DFT results

the reaction MoCp2* → Mo(cyclo[CCHCHCHCH])(Cp)* + H* on Mo(111) by harmonic transition-state theory on RPBE//rev-vdW-DF2 (remark: an adsorbate's ring lies on the surface, and has nearly left its metal) → common logarithm of the rate constant of the back reaction in s⁻¹ per site, at 300 °C and unit coverages 3.7
the reaction CCC* → C2* + C* on Al/Co-terminated CoAl(110) by harmonic transition-state theory on optB88-vdW//rev-vdW-DF2 (remark: the same calculation in rev-vdW-DF2 missed its lab check on barriers; the program warned about an electronic state) → common logarithm of the rate constant of the back reaction in s⁻¹ per site, at 300 °C and unit coverages 1.3
Si₃H₈* → SiH₃SiHSiH₃* + H* on the Si-terminated tetragonal MoSi₂(112) surface with 1.8 C₆H₆/nm² preadsorbed, supercell area of 1.65 nm² by harmonic transition-state theory on r2SCAN+rVV10//rev-vdW-DF2 (remark: the same calculation in rev-vdW-DF2 missed its lab check on clean surfaces' barriers; an adsorbed state may be short-lived) → common logarithm of the rate constant of the back reaction in s⁻¹ per site, at 300 °C and unit coverages 0.0
Si₃H₈(ad) → SiH₃SiH₂SiH₂(ad) + H(ad) on Co/Si-terminated CoSi(100) precovered with CO at 3.4 × 10¹⁴ cm⁻², supercell area of 1.17 nm² by harmonic transition-state theory on r2SCAN+rVV10//rev-vdW-DF2 (remark: the same calculation in rev-vdW-DF2 missed its lab check on clean surfaces' barriers; an adsorbate has partly split; the slab's lower magnetic state isn't used) → common logarithm of the rate constant of the back reaction in s⁻¹ per site, at 300 °C and unit coverages 5.5
the reaction CoH(PF3)4* → Co(PF3)4* + H* on Si-terminated CoSi2(111) precovered with 6.1 Si per nm², 1.49 nm² cell by harmonic transition-state theory on RPBE//rev-vdW-DF2 (remark: the surface itself rearranges; the barrier may be too low, as DFT didn't follow the whole path) → common logarithm of the rate constant of the back reaction in s⁻¹ per site, at 300 °C and unit coverages 1.5
Ir(CO)* → Ir* + CO* step on an IrAl(110) surface terminated by both Al and Ir and precovered with 6.8 Al(CH₃) per nm², supercell area of 1.02 nm² by harmonic transition-state theory on optB88-vdW//rev-vdW-DF2 (remark: the same calculation in rev-vdW-DF2 missed its lab check on clean surfaces' barriers; the layer rearranges into a higher form than its reference, and a lower one may exist; the barrier may be too high, as the path starts above the reactants' lowest state) → common logarithm of the rate constant of the back reaction in s⁻¹ per site, at 300 °C and unit coverages 3.8
H loss from AlH(CH₃)₂* to give Al(CH₃)₂* and H* on the Al-terminated (100) facet of RuAl already carrying 16.7 O adatoms per nm², supercell area of 1.07 nm² by harmonic transition-state theory on rev-vdW-DF2 (remark: this method missed its lab check on clean surfaces' barriers; the surface itself rearranges; the layer rearranges into a lower form than its reference; an adsorbed state may be short-lived; the layer has a lower arrangement that the search missed; only an estimate, as no saddle converged; may be too fast, as any rise to the separated fragments isn't counted) → common logarithm of the rate constant of the back reaction in s⁻¹ per site, at 300 °C and unit coverages -3.2
*NH₃ → *NH₂ + *H on NH*-precovered Ir(211), 9.1 NH* nm⁻², supercell area of 1.09 nm² by harmonic transition-state theory on RPBE//rev-vdW-DF2 (remark: the layer rearranges into a higher form than its reference, and a lower one may exist) → common logarithm of the rate constant of the back reaction in s⁻¹ per site, at 300 °C and unit coverages 6.3
the reaction Cu(P(CH3)3)(Cp)* → Cu(cyclo[CCHCHCHCH])(P(CH3)3)* + H* on Al/Cu-terminated θ-CuAl2(101) by harmonic transition-state theory on RPBE//rev-vdW-DF2 → common logarithm of the rate constant of the back reaction in s⁻¹ per site, at 300 °C and unit coverages 1.1, log10 of the probability of reaction per surface impingement from the gas at 300 °C -11.7
reaction SiH3CH3* → CH3* + SiH3* on Ru/Si-terminated CsCl-type RuSi(110) precovered with 7.2 Cl per nm², supercell area of 0.97 nm² by harmonic transition-state theory on optB88-vdW//rev-vdW-DF2 (remark: the same calculation in rev-vdW-DF2 missed its lab check on clean surfaces' barriers; the surface itself rearranges; the layer rearranges into a higher form than its reference, and a lower one may exist; the barrier may be too high, as the path starts above the reactants' lowest state) → common logarithm of the rate constant of the back reaction in s⁻¹ per site, at 300 °C and unit coverages 2.8
reaction ScCp3* + H* → ScCp2* + CpH* on Sc/Si-terminated ScSi(010) (axes c < a < b) by harmonic transition-state theory on RPBE//rev-vdW-DF2 (remark: the barrier may be far too high, as the path may not begin at the reactant's lowest pose; only an estimate, as no saddle converged) → common logarithm of the rate constant of the back reaction in s⁻¹ per site, at 300 °C and unit coverages 6.1
splitting of surface-bound AlH₂(acac) into AlH₂* and acac* at Pt(111), acac: acetylacetonate by harmonic transition-state theory on rev-vdW-DF2 (remark: this method missed its lab check on barriers; a bond is so stretched that an adsorbate may be little more than its pieces; the path may rise further; only an estimate, as no saddle converged; further bonds break past the saddle) → common logarithm of the rate constant of the back reaction in s⁻¹ per site, at 300 °C and unit coverages 1.8
the reaction Si3H8* → SiH3SiH2* + SiH3* on Si-terminated NbSi2(10-12) precovered with 16.9 Nb per nm², 1.53 nm² cell by harmonic transition-state theory on optB88-vdW//rev-vdW-DF2 (remark: the same calculation in rev-vdW-DF2 missed its lab check on clean surfaces' barriers; the surface itself rearranges; the layer rearranges into a lower form than its reference; an adsorbed state may be short-lived; the layer is metastable; only an estimate, as no saddle converged; may be too fast, as any rise to the separated fragments isn't counted; a reactant or product has no intact minimum) → common logarithm of the rate constant of the back reaction in s⁻¹ per site, at 300 °C and unit coverages -10.0
the reaction AlCpI2* → AlI2* + (Cp)* on Al/Rh-terminated RhAl(110) by harmonic transition-state theory on r2SCAN+rVV10//rev-vdW-DF2 (remark: the same calculation in rev-vdW-DF2 missed its lab check on barriers; a pose with a barely broken bond is lower; the barrier may be far too high, as the path may not begin at the reactant's lowest pose; only an estimate, as no saddle converged) → common logarithm of the rate constant of the back reaction in s⁻¹ per site, at 300 °C and unit coverages 10.3
the reaction SiH2I2* → SiHI2* + H* on Ni/Si-terminated NiSi(111) precovered with 0.6 iPr-dad per nm², 1.54 nm² cell, iPr-dad: 1,4-diisopropyl-1,4-diazabutadiene by harmonic transition-state theory on r2SCAN+rVV10//rev-vdW-DF2 (remark: the same calculation in rev-vdW-DF2 missed its lab check on clean surfaces' barriers; a lower path, on which other bonds change too, may exist; further bonds break past the saddle) → common logarithm of the rate constant of the back reaction in s⁻¹ per site, at 300 °C and unit coverages 1.1, log10 of the reactive sticking probability at 300 °C, assuming no blocking by the layer 0.0
SiH₃–Cl bond-breaking step SiH₃Cl* → SiH₃* + Cl* on Ni-terminated δ-Ni₂Si(100) (b < a < c) with 13.4 Si nm⁻² preadsorbed, supercell area of 1.05 nm² by harmonic transition-state theory on RPBE//rev-vdW-DF2 (remark: the surface itself rearranges) → common logarithm of the rate constant of the back reaction in s⁻¹ per site, at 300 °C and unit coverages -5.5